Simulation summary

BeO$_2$ (beryllium peroxide) [Pa-3] / r²SCAN+D3(BJ) / lowest ω$_{opt}$(Γ) (< 0 if imaginary) 365.6 cm-1 / average ε$_∞$ 3.523 / long-wavelength index of refraction (isotropic average) 1.877 / birefringence n$_∥$ − n$_⊥$ relative to the optic axis 0.000
Ti$_3$S$_4$Te$_2$ [P-3m1] / DFT-HSE06 (remark: doubtful: it includes the strain energy of another functional's geometry) / heat of formation -1.24 eV/atom
BaCuGa$_3$ [I4mm] / DFT-PBEsol / elastic stiffness constant C$_{33}$ 89.99 GPa / elastic stiffness constant C$_{44}$ 45.96 GPa / directionally averaged bare plasma frequency 5.383 eV / basal-plane Drude plasma energy ħω_p 5.777 eV / c-axis Drude plasma frequency 4.492 eV / direction-averaged ρλ 12.87 10⁻¹⁶ Ω m²
SrYAu$_2$Zn$_2$ [P-3m1] / DFT-r2SCAN / bulk resistivity at room temperature 23.2 μΩ·cm